- BaTiO₃ in its perovskite form, (111) film at +2% biaxial strain, space group Cm, pseudocubic axes a ≤ b ≤ c, single domain at 0 K and fixed strain: r2SCAN+rVV10 with PBEsol's Born charges and ε∞ (remark: this method missed its lab check; the cell is polar, so this may be a frozen ferroelectric's response) large-signal out-of-plane permittivity over ±1 MV/cm 34.5, induced polarization along the film normal at E = 1 MV/cm (stiffer bias polarity) 2.94 μC/cm², stored energy density U (E = 1 MV/cm, out of plane, stiffer polarity) 1.47 J/cm³
- diamond cubic Si (Fd-3m), C on Si's site next to N on Si's site, charge 0, spin 1/2, about C3v symmetry, nucleus: Si with 4 Si at 2.35 to 2.40 Å, 3.74 Å from the atom with the most spin, mean of 6 alike: hybrid DFT (HSE06) (remark: sensitive to the k-mesh) spin density integrated over the atom's Voronoi cell 0.012 electrons, s-orbital spin population in the atom's PAW sphere 0.001 electrons, site-projected net spin of p character (PAW sphere) 0.005 electrons
- gas-phase addition of CH₃OH to WOCl₄ to form W(CH₃O)(OH)Cl₄: transition-state theory with Eckart tunneling on ωB97M-V//ωB97X-D3(BJ) (ωB97X-V for some structures) (remark: not checked against measurements; may be far slower at low pressure) decadic logarithm of the reaction rate constant in cm³ per molecule per second at 100 °C in the high-pressure limit -23.7, decadic logarithm of the reaction rate constant in cm³ per molecule per second at 200 °C in the high-pressure limit -21.8, decadic logarithm of the reaction rate constant in cm³ per molecule per second at 300 °C in the high-pressure limit -20.5, decadic logarithm of the reaction rate constant in cm³ per molecule per second at 400 °C in the high-pressure limit -19.6
- amorphous InZnO_x (In/Zn = 1/3), Zn atom (bonded to 4 O; 2.39 Å from the defect) at interstitial H (charge -1; as a hydroxyl; nearest metals Zn at 2.4 Å, Zn at 2.4 Å, In at 2.5 Å, In at 2.6 Å and Zn at 3.4 Å): HSE06 on r2SCAN geometries (remark: such values missed their lab check; a learned potential made the glass; it may ionize in a larger cell; metals trap two of the electrons, and in HSE06 such forms are almost never as stable as charge +1) ⁶⁷Zn quadrupole coupling constant (C_Q) 11.1 MHz